Computed values

According to PBE, CaPt4Si4 (space group I422) has an average volume per atom of 18.4 Å³/atom.

At the r²SCAN level, NaCl-type ThS shows an e-ph-limited resistivity at 300 K, minimised over current direction of 11.41 micro-ohm cm, a resistivity anisotropy ρ_max/ρ_min of 1.00, a r2SCAN electron-phonon resistivity at 77 K in the Ziman approximation of 2.26 micro-ohm cm, a r2SCAN relative temperature coefficient of the electron-phonon resistivity, d(ln ρ)/dT, at 300 K of 0.35 % per K, a Drude relaxation time at 300 K (r2SCAN) of 12.6 fs and a r2SCAN plasma frequency of 5.83 eV.

According to r2SCAN+rVV10, SrTiCl6 (space group P42/m) has a crystallographic density Dx of 2.71 g/cm³, an energy relative to competing phases of 19 meV per atom and a crystal binding energy relative to isolated atoms of 4.11 eV/atom.

At the phonons alone in r2SCAN, at 300 K level, Ba2Cd (space group I4/mmm) shows an electron MFP at 300 K from r²SCAN of 5.6 nm.

According to a calculation of effective masses (r2SCAN on HSE06+D3's structure, without spin-orbit coupling), InSeI (space group Pnnm) has a minimum eigenvalue of the hole effective-mass tensor of 0.34 mₑ, an effective hole mass mh* along the direction of largest mass of 10.98 mₑ, an energy separation between the highest and second-highest valence bands at the VBM k-point of 0.05 eV, a smallest splitting between the lowest and next conduction bands near the conduction band minimum of 0.63 eV and a minimum energy spacing between the highest and second-highest valence bands near the band edge of 0.00 eV.

At the r2SCAN+rVV10, averaged at 300 K level, Rb2PdPt2Te4 (space group Fmmm) shows a ⟨mh*⟩ of 0.57 mₑ.

At the PET-MAD, in a cluster expansion on structures that the potential relaxed and DFT didn't level, ScCu2Si2 (space group I4/mmm) (pair: Cu Si) shows a disordering temperature from a cluster expansion fitted to a machine-learning potential of 3452 K, a proportion of antisites at 1000 K predicted by a cluster expansion of machine learning interatomic potential energies of 0.0 % and a cluster-expansion ordering energy based on a machine-learned interatomic potential of 226 meV per atom.

According to PBEsol, harmonic, Li3SmSb2 (space group P-3m1) has a PBEsol ⟨F⟩ of Sb of 92 N/m.

At the Boltzmann equation in PET-MAD, on a structure that the potential relaxed and DFT didn't level, Rb4CdP2 (space group R-3m) (temperature: 300) shows a wave-like tunneling fraction of κL at 300 K from the Boltzmann transport equation with a machine learning potential of 12 %, a proportion of heat-carrying phonon scattering due to 4-phonon interactions at 300 K (Peierls-Boltzmann equation, machine-learning force field) of 15 % and a Λ50 at 300 K (phonon BTE, MLIP) of 12.5 nm.

According to r2SCAN+rVV10, Ba5SrC12O12N12 (space group R-3) has an E_form of -1.41 eV/atom.

According to HSE06+D3, InAlS3 (space group P21) has a computed band gap of 3.20 eV.

At the r2SCAN, of the electrons alone, at long wavelengths level, Tl2PdAs2Se6 (space group P-3) shows a linear birefringence of 0.559 and a refractive index n of 4.159.

At the r2SCAN+rVV10 level, Cu2ZnCl4 (space group I-42m) shows an ε(0) of 5.9.

At the r²SCAN level, NaZn4AsTe3 (space group P63mc) shows an average volume per atom of 25.6 Å³/atom.

At the r2SCAN+rVV10, for the best-conducting or the mean polarisation level, Rb3Pd2H5 (space group Immm) shows an energy ħω_pl of the lowest plasma resonance (highest-conductivity or mean polarisation) of 3.55 eV.

According to r²SCAN, Th2C7 (space group P-3m1) has an average volume per atom of 13.0 Å³/atom.

According to r²SCAN, MgAl2SiO6 (space group R3) has an E_form of -3.08 eV/atom.

At the r²SCAN level, ThBeSi (space group P63/mmc) shows an average volume per atom of 19.1 Å³/atom.

According to r2SCAN+rVV10, BaPd2S4 (space group P21/m) has a crystallographic density Dx of 5.17 g/cm³, an energy relative to competing phases of -19 meV per atom and a crystal binding energy relative to isolated atoms of 4.36 eV/atom.

At the HSE06 level, La2PdAs2 (space group P63/mmc) shows a computed band gap of 0.00 eV.

According to r²SCAN, TlVO2(TeO3) (space group Pna21) has a crystallographic density Dx of 6.18 g/cm³, an energy relative to competing phases of -11 meV per atom and a crystal binding energy relative to isolated atoms of 4.63 eV/atom. In the lab, it shows a density of 6.103 g/cm³ (single crystal, calculated from X-ray cell, X-ray diffraction).

According to r²SCAN, BaHfN2 (space group P4/nmm) has an effective mass of electrons of 0.33 mₑ.

At the r²SCAN level, Cs3CuPdS4 (space group Cmcm) shows a computed band gap of 0.48 eV.

According to r2SCAN+rVV10, AcReN3 (space group Pm-3m) has a crystallographic density Dx of 11.97 g/cm³, an energy relative to competing phases of -143 meV per atom, a crystal binding energy relative to isolated atoms of 6.25 eV/atom and a total density of states (TDOS) at EF of 0.20 per eV per atom.